[r²SCAN] Sr3In3Sn2 (space group Cmcm): heat of formation = -0.6 eV/atom